First-principles data

TaPd2 (Cmcm, #63); r2SCAN (remark: doubtful: this method may have relaxed the cell to another structure than the given one); N(E) within ~0.4 eV of E_F: 0.470 states/eV per atom